Computed values

With MACE-MPA-0 (machine-learned potential), we obtain for substitutional Br on the S site (BrS) (site 5 of 5) in Zn6S5Se (#156) (site fraction 1/20) a substitution energy of 0.4 eV.

Calculations on substitutional O on the C site (OC) in Si3C (#115) (site fraction 1/8) with DFT-r2SCAN yield a substitution energy of -3.5 eV.

With PET-OMat-S+D3(BJ) (machine-learned potential), we obtain for substitutional Ge on the Si site (GeSi) in cesium silicofluoride (#225) (site fraction 1/4) a substitution energy of 3.5 eV.

With DFT-PBE, we obtain for substitutional P on the O site (PO) (next to 4 Mg and 2 Zn) in ZnCrMg6O8 (#123) (site fraction 1/16) (remark: doubtful: it includes the strain energy of another functional's geometry) a substitution energy of 6.0 eV.

Calculations on substitutional Co on the Ni site (CoNi) (16-fold site) in Ni5Zr (#216) (site fraction 1/20) with PET-OMat-S (machine-learned potential) yield a substitution energy of 0.5 eV.

With WC, we obtain for substitutional Li on the Ni site (LiNi) (site 1 of 3) in Ni5FeO6 (#12) (site fraction 1/10) (remark: not the ground state; doubtful: it includes the strain energy of another functional's geometry) a substitution energy of -3.6 eV.

Calculations on substitutional Te on the Cl site (TeCl) in Mg2PCl (#160) (site fraction 1/7) with DFT-PBE yield a substitution energy of 1.1 eV.

With DFT-PBE, we obtain for substitutional W on the Mo site (WMo) in ReMoS2Te2 (#44) (site fraction 1/4) a substitution energy of 0.4 eV.

With DFT-r2SCAN, we obtain for substitutional Si on the B site (SiB) in calcite-type gallium orthoborate (site fraction 1/8) (remark: doubtful: it includes the strain energy of another functional's geometry) a substitution energy of 3.3 eV.

With TPSS, we obtain for substitutional W on the Mo site (WMo) in 2H-molybdenum(IV) selenide (#194) (site fraction 1/8) (remark: doubtful: it includes the strain energy of another functional's geometry) a substitution energy of 0.4 eV.

With MACE-MPA-0 (machine-learned potential), we obtain for substitutional Ta on the Zr site (TaZr) in Ti2ZrN3 (#164) (site fraction 1/4) a substitution energy of 1.2 eV.

With DFT-PBE, we obtain for Au substituting for Ni in Hf2PtNiGe2 (P-4m2) (1 in 4) a substitution energy of 1.2 eV.

With PBE+D3(BJ), we obtain for substitutional Sb on the S site (SbS) (site 1 of 2) in Sn3S2Se4 (#8) (site fraction 1/6) a substitution energy of 1.6 eV.

With DFT-PBE, we obtain for substitutional Si on the P site (SiP) in Ga3In3P2As4 (#3) (site fraction 1/4) a substitution energy of 1.5 eV.

Calculations on substitutional Hf on the Y site (HfY) in rock salt yttrium monoantimonide (site fraction 1/16) with DFT-PBE (remark: doubtful: it includes the strain energy of another functional's geometry) yield a substitution energy of 1.7 eV.

Calculations on substitutional As on the S site (AsS) in PtSnSSe3 (#156) (site fraction 1/4) with MACE-MPA-0 (machine-learned potential) (remark: doubtful: it includes the strain energy of another functional's geometry) yield a substitution energy of 1.3 eV.

Calculations on substitutional Li on the Au site (LiAu) in AuPt (#187) (site fraction 1/18) with PET-OMat-S (machine-learned potential) yield a substitution energy of -1.8 eV.

With DFT (LDA), we obtain for Pb substituting for Ga in In3GaP4 (P-43m) (1 in 4) a substitution energy of 1.7 eV.

With DFT-PBE, we obtain for substitutional Rh on the Ni site (RhNi) (8-fold site) in Al6Ni3Co2Ir (#69) (site fraction 1/6) a substitution energy of -0.8 eV.

With DFT-PBEsol, we obtain for substitutional In on the Zn site (InZn) in SnZn4SiO8 (#82) (site fraction 1/8) a substitution energy of 0.8 eV.

Calculations on substitutional In on the Ge site (InGe) in Sn2GeSiO8 (#65) (site fraction 1/4) with DFT-r2SCAN yield a substitution energy of 1.8 eV.

Calculations on substitutional I on the Te site (ITe) in WNbS3Te (#156) (+0.8% biaxial strain in the (0001) plane (indexed on the ordered cell), 1 in 4) with MACE-MPA-0 (machine-learned potential) (remark: doubtful: it includes the strain energy of another functional's geometry) yield a substitution energy of 0.9 eV.

With DFT-PBEsol, we obtain for As substituting for Te (site 2 of 2) in Cd5S2SeTe2 (Cm) (1 in 6) (remark: doubtful: it includes the strain energy of another functional's geometry) a substitution energy of 1.0 eV.

Calculations on substitutional Zn on the Fe site (ZnFe) in Heusler AlFe2Mn (#225) (site fraction 1/16) with DFT-PBEsol (remark: not the ground state) yield a substitution energy of 1.0 eV.